crystal & symmetry & theory & remark & result \\
\hline
TaSi2(0001)/BaSrTi2O6(110) [perovskite (100)] & - & r2SCAN+rVV10 & - & shortest nearest-neighbor distance across the interface 1.75 Å; dipole potential step across the interface -0.190 eV \\
KBr(100)/Na4OI2(001) & - & r2SCAN+rVV10 with HSE06 band edges & - & valence-band offset (KBr minus Na4OI2) -1.80 eV; conduction-band offset (KBr minus Na4OI2) -0.00410 eV \\
Bi2Te2Se(0001)/Bi2Se3(0001) & - & r2SCAN+rVV10 & - & work per unit area to separate the interface into two free surfaces 0.305 J/m²; shortest nearest-neighbor distance across the interface 3.77 Å; dipole potential step across the interface -0.159 eV \\
orthorhombic Sc2B2O & Amm2 & r2SCAN & the crystal is unstable & energy released on reaction with solid magnesium 5.48 eV per Mg atom \\
CuAl2(110) on top of GaPO4(0001) & - & r2SCAN+rVV10 with HSE06 band edges & this method failed a lab check: a barrier's change between two metals on one substrate & electron barrier height 1.57 eV; hole barrier height 5.15 eV \\
trigonal Be2MgN2 & P-3m1 & vdW-DF-cx & - & net magnetization 0.0 μ_B/atom \\
Pcca BiGaO3(010) on Cm ScAl3N4(010) [wurtzite (11-20)] & - & r2SCAN+rVV10 with HSE06 band edges & - & valence-band offset (BiGaO3 minus ScAl3N4) -0.826 eV; conduction-band offset (BiGaO3 minus ScAl3N4) -2.93 eV \\
SnSe2/WSSe bilayer & - & r2SCAN+rVV10 with HSE06 band edges & unreliable, as it has next to no gap; this method failed a lab check: barrier for holes & valence-band offset (WSSe minus SnSe2) 1.25 eV \\
TaC(100)/PtGe(001) & - & r2SCAN+rVV10 & - & work per unit area to separate the interface into two free surfaces 1.64 J/m²; shortest nearest-neighbor distance across the interface 2.03 Å; contact potential difference (CPD) -1.14 eV \\
ZnTe(111)B/Se(10-10) & - & r2SCAN+rVV10 with HSE06 band edges & - & valence-band offset (ZnTe minus Se) 0.862 eV; conduction-band offset (ZnTe minus Se) 1.32 eV \\
F-43m ZnTe(100) on P4/n SrBr2(001) & - & r2SCAN+rVV10 with HSE06 band edges & - & valence-band offset (ZnTe minus SrBr2) 2.70 eV; conduction-band offset (ZnTe minus SrBr2) -0.776 eV \\
TlAgTe(001)/MoSe2(0001) & - & r2SCAN+rVV10 & - & work per unit area to separate the interface into two free surfaces 0.309 J/m²; shortest nearest-neighbor distance across the interface 3.23 Å; dipole potential step across the interface -0.216 eV \\